Calculated properties

- tetragonal Hf1 O4 Ti1 (space group I4₁/a): PBE+U (remark: doubtful: the cell and its end members may not have kept one structure) mixing energy relative to HfO₂ and TiO₂ in the P42/nmc structure -58.64 meV/atom